Calculated properties

Compound	Symmetry	Case	Method	Remark	γ_surf [J/m2]
monoclinic In₂AlP₃ (0 1 0)	Cm, monoclinic	6.1 Å thick layer	r²SCAN	-	0.9
tetragonal HfCoSi (1 0 0)	P4/nmm, tetragonal	5.5 Å thick layer	r2SCAN+rVV10	-	2.9
rhombohedral magnesium zirconate (10-11)	R-3, rhombohedral	8.8 Å thick layer	HSE	-	1.4
orthorhombic VNbO₄ (1 0 0)	Cmm2, orthorhombic	13.1 Å thick layer	GAM	doubtful: it includes the strain energy of another functional's geometry	0.6
Pb5CdSe6	C2/m	(010) surface, 19.1 Å film	MACE-MPA-0 (machine-learned potential)	-	0.3
tetragonal NbNi₄Al₅ (1 0 1)	P4/mmm, tetragonal	8.4 Å thick layer	r²SCAN	-	2.4
hexagonal IrZn₂Ge (0001)	P6₃/mmc, hexagonal	8.2 Å thick layer	GGA-PBEsol	-	1.2
Ta3NbV	C2/m	(010) surface, 6.8 Å film	HSE	doubtful: it includes the strain energy of another functional's geometry	2.5
hexagonal TiNi₂ (10-10)	P6₃/mmc, hexagonal	4.1 Å thick layer	r²SCAN	-	2.3
tetragonal YSc₄Pd₅ (1 1 0)	P4/mmm, tetragonal	9.4 Å thick layer	HISS	doubtful: it includes the strain energy of another functional's geometry	1.2
rhombohedral Mg₄IrRh₃ (10-10)	R-3m, rhombohedral	3.8 Å thick layer	optB88-vdW	doubtful: it includes the strain energy of another functional's geometry	1.5
tetragonal Ti₂In₃ (1 1 0)	P4/m, tetragonal	9.5 Å thick layer	PET-OMat-S (machine-learned potential)	-	1.1
MgLa2Y	I-4m2	(100) surface, 4.9 Å film	SevenNet-l3i5 (machine-learned potential)	-	0.4
tetragonal ordered GaAs₀.₈Sb₀.₂ (1 0 0)	I-4m2, tetragonal	6.1 Å thick layer	r2SCAN+D3(BJ)	doubtful: it includes the strain energy of another functional's geometry	0.8
Y3PdAg2	P-3m1	(11-20) surface, 7.5 Å film	GGA-PBEsol	-	1.1
Sn2SSe2Te	Imm2	(110) surface, 16.3 Å film	r²SCAN	doubtful: it includes the strain energy of another functional's geometry	0.3